ordered Al₀.₅In₀.₅Sb [P-4m2] / DFT (LDA) / theoretical smallest direct gap 0.555 eV